DFT results

| crystal | space group | system | theory | remark | result | experiment |
|---|---|---|---|---|---|---|
| In2AlGaAs3Sb | Pm | neutral Sb vacancy, 32-atom cell | RPBE | doubtful: the moment doesn't fit the electron count, so bands are partly filled on this k-mesh | calculated max. energy gap near E_F 0.406 eV; calculated HOMO-LUMO gap 0.000 eV | - |
| Pd | Fm-3m | (001) surface, 15.5 Å film | rVV10 | doubtful: it includes the strain energy of another functional's geometry | E_surf 1.7 J m⁻² | Pd (fcc, Fm-3m): mean surface energy = 2.1 J/m² |
| monoclinic Hf3Ge2SiN8 | #12 | - | PBEsol | doubtful: the cell and its end members may not have kept one structure | mixing enthalpy with respect to R-3m Ge5SiN8 and R-3m Hf5SiN8 122.5 meV/atom | - |
| tetragonal NbVO4(110) surface | #109 | 9.4-Å-thick slab | PBEsol | - | E_surf 1.0 J m⁻² | - |
| orthorhombic Al2InN3 | #36 | Hg replacing In (HgIn), 1 of 6 replaced | PBE | - | cell spin magnetic moment 0.999 μB; largest atomic spin magnetic moment 0.289 μB | - |
| Bi2Sb2Te3Se3 | Pm | - | PET-OMAD-S+D3(BJ) (machine-learned potential) | - | Voigt–Reuss–Hill shear modulus 21.80 GPa; E_Hill 56.49 GPa; highest phonon frequency at q = 0 for the cell used in the calculation 178.7 1/cm; mixing enthalpy with respect to R3m BiSbTe3 and R3m BiSbSe3 14.10 meV/atom | - |
| W2MoVS8 | Pmm2 | Bi substituting for W (site 2 of 2), 1 in 4 | LDA | doubtful: it includes the strain energy of another functional's geometry | ΔE_sub 5.7 eV | - |
| GeSi3C3Sn | P3m1 | Ga substituting for Si (next to 1 C), 1 in 12 | PET-OMAD-S (machine-learned potential) | - | ΔE_sub 0.1 eV | - |
| rhombohedral GeTe(11-20) surface | - | 8.5-Å-thick slab | PBE | - | E_surf 0.2 J m⁻² | - |
| monoclinic GeSn2N4 | #6 | - | HSE06@PBE | - | calculated max. energy gap near E_F 1.447 eV; calculated HOMO-LUMO gap 1.447 eV | - |
| Mo2SSe2Te | P3m1 | neutral Te interstitial, 24-atom cell, from the pure elements | PBE+D3(BJ) | - | E_form 3.6 eV | - |
| trigonal ordered In0.25Ga0.75Se0.75S0.25 | #156 | neutral antisite S on the Ga sublattice (SGa) (next to 1 Ga and 3 Se), 32-atom supercell | PBE+D3 | - | cell spin magnetic moment 1 μB; largest atomic spin magnetic moment 0.425 μB | - |
| orthorhombic ordered GeS0.5Se0.5 | #31 | As replacing S (AsS), 25% As substitution | rev-vdW-DF2 | - | a 3.741 Å; lattice parameter b 10.58 Å; length of lattice vector c 4.500 Å; average bond length at the dopant site (3 nearest neighbors) 2.568 Å; relative change in volume per atom -0.074 % | - |
| Sb2AsS2 | C2/m | (110) surface, 14.7 Å film | r2SCAN | - | EA 4.8 eV | - |
| C14 Laves phase Mg2Ba(10-10) surface | - | 5.6-Å-thick slab | AM05 | doubtful: it includes the strain energy of another functional's geometry | E_surf 0.7 J m⁻² | - |
| monoclinic TaHfTe4 | #10 | 2D slab, 1 monolayer | rev-vdW-DF2 | - | average DOS within approximately ±0.2 eV of the Fermi level 0.551 states/eV per atom | - |
| tetragonal AlPO4(100) surface | #82 | 5.1-Å-thick slab | HSE06@PBE | - | calculated band gap 7.6 eV | bulk AlPO4 (phase not stated): optical gap = 8.1 eV |
| cubic PtTiSi(110) surface | #216 | 10.4-Å-thick slab | PET-MAD-S 1.6 (machine-learned potential) | - | E_surf 2.2 J m⁻² | - |
| orthorhombic Fe2SrO3(100) surface | #65 | 7.7-Å-thick slab | revPBE | - | average DOS within approximately ±0.2 eV of the Fermi level 0.636 states/eV per atom; spin polarization near E_F -79.23 %; largest atomic spin magnetic moment 3.363 μB | - |
| TiIrSi2 | P21/m | (001) surface, 18.1 Å film | LDA | - | electron work function 5.0 eV | - |
| rhombohedral FePO3 | #160 | neutral P monovacancy (VP), 40-atom supercell | LDA | - | cell spin magnetic moment 3 μB; largest atomic spin magnetic moment 3.921 μB | - |
| PdSe2 | Pa-3 | (001) surface, 12.5 Å film | r2SCAN | doubtful: it includes the strain energy of another functional's geometry | E_surf 0.3 J m⁻² | - |
| orthorhombic NiYSi3(100) surface | #65 | 7.8-Å-thick slab | r2SCAN | - | electron work function 4.3 eV | - |
| hexagonal NaGeN(11-20) surface | #186 | 9.3-Å-thick slab | HSE06 | - | calculated minimum direct band gap 1.630 eV | - |